DFT results

Formula; Symmetry; Case; Functional; Remark; Result
orthorhombic ZrSi₂; Cmcm, no. 63; dissolved Ru, element-rich limits at μi = μi(pure element) or where a vacancy formation energy reaches zero, other compounds neglected; RPBE on r2SCAN geometries; not checked against measurements; "activation energy for interstitial diffusion at equilibrium under Zr-rich conditions, referenced to the most stable site 3.43 eV; activation energy for interstitial diffusion at equilibrium under Si-rich conditions, referenced to the most stable site 3.43 eV"
IrSi; Pnma; dissolved Ti, rich limits set by the pure elements or spontaneous vacancies, ignoring other compounds; r2SCAN; not checked against measurements; "activation energy for interstitial diffusion at equilibrium under Ir-rich conditions, referenced to the most stable site 3.38 eV; activation energy for interstitial diffusion at equilibrium under Si-rich conditions, referenced to the most stable site 3.78 eV"
V2N; P-31m; dissolved Re, rich limits set by the pure elements or spontaneous vacancies, ignoring other compounds; PBEsol on r2SCAN geometries; not checked against measurements; "activation energy for interstitial diffusion at equilibrium under V-rich conditions, referenced to the most stable site 6.13 eV; activation energy for interstitial diffusion at equilibrium under N-rich conditions, referenced to the most stable site 7.82 eV"
cubic TiN; Fm3̄m, no. 225; dissolved Rh, element-rich limits at μi = μi(pure element) or where a vacancy formation energy reaches zero, other compounds neglected; r2SCAN; not checked against measurements; "activation energy for interstitial diffusion at equilibrium under Ti-rich conditions, referenced to the most stable site 5.94 eV; activation energy for interstitial diffusion at equilibrium under N-rich conditions, referenced to the most stable site 7.30 eV"
tetragonal MoSi₂; I4/mmm, no. 139; dissolved Co, element-rich limits at μi = μi(pure element) or where a vacancy formation energy reaches zero, other compounds neglected; r2SCAN; "not checked against measurements; may not be converged with the cell's size; this route is in doubt"; "activation energy for interstitial diffusion at equilibrium under Mo-rich conditions, referenced to the most stable site 4.57 eV; activation energy for interstitial diffusion at equilibrium under Si-rich conditions, referenced to the most stable site 5.19 eV"
Pd2Si; P-62m; dissolved Cd, rich limits set by the pure elements or spontaneous vacancies, ignoring other compounds; PBEsol on r2SCAN geometries; "not checked against measurements; this route is in doubt"; "activation energy for interstitial diffusion at equilibrium under Pd-rich conditions, referenced to the most stable site 5.80 eV; activation energy for interstitial diffusion at equilibrium under Si-rich conditions, referenced to the most stable site 5.02 eV"
tetragonal IrO₂; P4₂/mnm, no. 136; dissolved Cr, element-rich limits at μi = μi(pure element) or where a vacancy formation energy reaches zero, other compounds neglected; RPBE on r2SCAN geometries; not checked against measurements; "activation energy for interstitial diffusion at equilibrium under Ir-rich conditions, referenced to the most stable site 4.86 eV; activation energy for interstitial diffusion at equilibrium under O-rich conditions, referenced to the most stable site 6.68 eV"
hexagonal WC; P6̄m2, no. 187; dissolved Os, element-rich limits at μi = μi(pure element) or where a vacancy formation energy reaches zero, other compounds neglected; RPBE on r2SCAN geometries; not checked against measurements; "activation energy for interstitial diffusion at equilibrium under W-rich conditions, referenced to the most stable site 11.36 eV; activation energy for interstitial diffusion at equilibrium under C-rich conditions, referenced to the most stable site 11.76 eV"
MoN; Pnma; dissolved Mg, rich limits set by the pure elements or spontaneous vacancies, ignoring other compounds; RPBE on r2SCAN geometries; "not checked against measurements; the perfect host can distort, which makes this less sure; this route is in doubt"; "activation energy for interstitial diffusion at equilibrium under Mo-rich conditions, referenced to the most stable site 9.47 eV; activation energy for interstitial diffusion at equilibrium under N-rich conditions, referenced to the most stable site 9.91 eV"
hexagonal MoP; P6̄m2, no. 187; dissolved Au, element-rich limits at μi = μi(pure element) or where a vacancy formation energy reaches zero, other compounds neglected; r2SCAN; not checked against measurements; "activation energy for interstitial diffusion at equilibrium under Mo-rich conditions, referenced to the most stable site 6.31 eV; activation energy for interstitial diffusion at equilibrium under P-rich conditions, referenced to the most stable site 6.27 eV"
hexagonal TaSi₂; P6₂22, no. 180; dissolved Cd, element-rich limits at μi = μi(pure element) or where a vacancy formation energy reaches zero, other compounds neglected; r2SCAN; not checked against measurements; "activation energy for interstitial diffusion at equilibrium under Ta-rich conditions, referenced to the most stable site 6.06 eV; activation energy for interstitial diffusion at equilibrium under Si-rich conditions, referenced to the most stable site 5.37 eV"
cubic RuSi; Pm3̄m, no. 221; dissolved Na, element-rich limits at μi = μi(pure element) or where a vacancy formation energy reaches zero, other compounds neglected; PBEsol on r2SCAN geometries; not checked against measurements; "activation energy for interstitial diffusion at equilibrium under Ru-rich conditions, referenced to the most stable site 9.80 eV; activation energy for interstitial diffusion at equilibrium under Si-rich conditions, referenced to the most stable site 8.88 eV"